Simulation summary

Compound & Space group & Case & Theory & Volume [Å³/atom] \\
\hline
Cu$_{2}$Rh$_{3}$Lu$_{3}$Mg & Amm2 & +0.8% biaxial strain parallel to (001) & DFT (PBEsol) & 17.7 \\